## carbon–tin neutral-atom pair in isolation, lowest electronic state found, relative to the separate atoms
scalar-relativistic MP2 results
remark: not checked against measurements
interaction energy (0.45 Å apart): 863.0 eV
interaction energy (0.5 Å apart): 643.9 eV
interaction energy (0.6 Å apart): 361.7 eV
interaction energy (0.7 Å apart): 209.1 eV
interaction energy (0.8 Å apart): 125.4 eV
interaction energy (0.9 Å apart): 77.33 eV

## an isolated pair of neutral Mg and As atoms, lowest electronic state found, relative to the separate atoms
scalar-relativistic CCSD(T) results
remark: not checked against measurements; less sure, as one determinant describes the pair poorly
interaction energy (0.2 Å apart): 7592.4 eV
interaction energy (2.2 Å apart): 0.140 eV

## tin–hafnium neutral-atom pair in isolation, lowest electronic state found, relative to the separate atoms
scalar-relativistic ωB97M-V results
remark: not checked against measurements; lacks spin-orbit coupling, which matters here
interaction energy (1.8 Å apart): 8.954 eV
interaction energy (2 Å apart): 2.619 eV
interaction energy (2.2 Å apart): -0.241 eV
interaction energy (2.4 Å apart): -1.345 eV

## iron–tellurium neutral-atom pair in isolation, lowest electronic state found, relative to the separate atoms
scalar-relativistic LDA results
remark: not checked against measurements
interaction energy (0.3 Å apart): 8439.8 eV
interaction energy (0.35 Å apart): 5699.0 eV
interaction energy (0.4 Å apart): 3983.1 eV
interaction energy (0.45 Å apart): 2873.1 eV
interaction energy (0.5 Å apart): 2069.1 eV
interaction energy (0.6 Å apart): 1103.1 eV

## vanadium–gallium neutral-atom pair in isolation, lowest electronic state found, relative to the separate atoms
scalar-relativistic ωB97M-V results
remark: not checked against measurements
interaction energy (2 Å apart): 0.267 eV
interaction energy (2.2 Å apart): -0.661 eV

## an isolated pair of neutral Cd and La atoms, lowest electronic state found, relative to the separate atoms
scalar-relativistic r2SCAN results
remark: not checked against measurements
interaction energy (0.35 Å apart): 9736.1 eV
interaction energy (0.4 Å apart): 6795.6 eV
interaction energy (0.45 Å apart): 4878.2 eV
interaction energy (0.5 Å apart): 3586.2 eV
interaction energy (0.6 Å apart): 1985.3 eV
interaction energy (0.7 Å apart): 1163.7 eV

## cesium–tungsten neutral-atom pair in isolation, lowest electronic state found, relative to the separate atoms
scalar-relativistic r2SCAN results
remark: not checked against measurements; lacks spin-orbit coupling, which matters here
interaction energy (2 Å apart): 5.523 eV
interaction energy (2.2 Å apart): 2.134 eV
interaction energy (2.4 Å apart): 0.570 eV
interaction energy (2.6 Å apart): -0.234 eV
interaction energy (2.8 Å apart): -0.680 eV

## an isolated pair of neutral Ir and Bi atoms, lowest electronic state found, relative to the separate atoms
scalar-relativistic LDA results
remark: not checked against measurements; lacks spin-orbit coupling, which matters here
interaction energy (1.2 Å apart): 155.8 eV
interaction energy (1.3 Å apart): 100.3 eV
interaction energy (1.4 Å apart): 63.84 eV
interaction energy (1.5 Å apart): 39.06 eV
interaction energy (1.6 Å apart): 22.64 eV
interaction energy (1.8 Å apart): 4.982 eV

## strontium–cadmium neutral-atom pair in isolation, lowest electronic state found, relative to the separate atoms
scalar-relativistic MP2 results
remark: not checked against measurements
interaction energy (0.45 Å apart): 3664.3 eV
interaction energy (0.5 Å apart): 2663.6 eV
interaction energy (0.6 Å apart): 1525.5 eV
interaction energy (0.7 Å apart): 921.6 eV
interaction energy (0.8 Å apart): 558.0 eV
interaction energy (0.9 Å apart): 340.0 eV

## an isolated pair of neutral Sr and La atoms, lowest electronic state found, relative to the separate atoms
scalar-relativistic MP2 results
remark: not checked against measurements
interaction energy (0.9 Å apart): 403.1 eV
interaction energy (1 Å apart): 271.3 eV
interaction energy (1.1 Å apart): 187.1 eV
interaction energy (1.2 Å apart): 129.8 eV
interaction energy (1.3 Å apart): 91.06 eV
interaction energy (1.4 Å apart): 63.80 eV

## an isolated pair of neutral Tc and Au atoms, lowest electronic state found, relative to the separate atoms
scalar-relativistic Hartree-Fock results
remark: not checked against measurements
interaction energy (0.9 Å apart): 429.2 eV
interaction energy (1 Å apart): 263.3 eV
interaction energy (1.1 Å apart): 165.1 eV
interaction energy (1.2 Å apart): 105.8 eV
interaction energy (1.3 Å apart): 69.21 eV
interaction energy (1.4 Å apart): 46.54 eV

## lithium–palladium neutral-atom pair in isolation, lowest electronic state found, relative to the separate atoms
scalar-relativistic LDA results
remark: not checked against measurements
interaction energy (0.1 Å apart): 9306.6 eV
interaction energy (0.125 Å apart): 6407.8 eV
interaction energy (0.15 Å apart): 4641.6 eV
interaction energy (0.2 Å apart): 2730.6 eV
interaction energy (0.25 Å apart): 1768.7 eV
interaction energy (0.3 Å apart): 1190.3 eV